Computed values

## CH3CH2I* → CH3CHI* + H* on Ru(0001) already carrying 9.8 × 10¹⁴ CO/cm², in-plane cell area 1.02 nm²
rev-vdW-DF2 results
remark: this method missed its lab check on clean surfaces' barriers; further bonds break past the saddle
forward activation barrier from the adsorbed reactant: 1.17 eV

## elementary step N2H4* + * → NH2NH* + H* on Rh(100)
rev-vdW-DF2 results
remark: this method missed its lab check
forward activation barrier from the adsorbed reactant: 0.78 eV
ETS − E(gas-phase reactant): -0.90 eV